Simulation summary

the reaction Ru(tmm)* → Ru(CH2C(CH)CH2)* + H* on Ru(0001) precovered with 11.8 O per nm² (1.02 nm² cell, tmm: trimethylenemethane) was studied in optB88-vdW//rev-vdW-DF2 (remark: the same calculation in rev-vdW-DF2 missed its lab check on clean surfaces' barriers; the layer rearranges into a higher form than its reference, and a lower one may exist; it binds differently on the clean surface), where its energy of the transition state less that on the clean surface, both relative to the gas equals 2.41 eV.
Within rev-vdW-DF2, the reaction N2H4* → 2 NH2* on Mo(110) precovered with 1.1 PhEt per nm² (1.75 nm² cell, PhEt: ethylbenzene) (remark: this method missed its lab check on clean surfaces' barriers; the clean surface's cell may differ in width) is found to have an energy of the transition state less that on the clean surface, both relative to the gas of 0.20 eV.